{"formula": "orthorhombic CsRb₂MgI₅", "sg": "Immm", "xc": "DFT-PBEsol", "volume [Å³/atom]": 44.9}
{"formula": "tetragonal InGa₃P₂As₂", "sg": "P4̄m2", "xc": "DFT-PBEsol", "elastic constant C33 [GPa]": 112.2, "elastic constant C44 [GPa]": 51.28, "Poisson's ratio (Hill average)": 0.261, "Vickers hardness (empirical estimate) [GPa]": 6.200, "longitudinal speed of sound in a polycrystal [km/s]": 5.077, "transverse speed of sound in a polycrystal [km/s]": 2.888}
{"formula": "Fr2ZnF5", "sg": "P4/mmm", "case": "+2% uniaxial strain along [110], other dimensions held", "xc": "DFT-PBEsol", "remark": "without LO-TO splitting", "highest zone-center phonon [cm-1]": 453}
{"formula": "rhombohedral V₂ZnN", "sg": "R3̄m", "xc": "DFT-r2SCAN", "formation energy [eV/atom]": -0.73}